Simulation summary

Task: estimate the optB88-vdW//rev-vdW-DF2 result for Ru(Me-amd)2(CO)2 adsorbed on Ru(0001) precovered with 10.1 H per nm² (1.59 nm² cell, Me-amd: N,N'-dimethylacetamidinate) (remark: the same calculation in rev-vdW-DF2 missed its lab check on clean surfaces; the search may have missed a lower arrangement of the layer).
Answer: surface binding energy of the adsorbate, Eb (negative if bound) -2.88 eV and change in E_ads with respect to the pristine surface (positive = less strongly bound) 0.62 eV